First-principles data

Crystal & Space group & Functional & Result \\
\hline
ordered HfS1.5Se0.5 & #156 & GW (G₀W₀@LDA) & theoretical band gap 1.1 eV \\
ordered WNbGe0.5Si3.5 & #6 & MACE-MPA-0 (machine-learned potential) & bulk modulus 229 GPa \\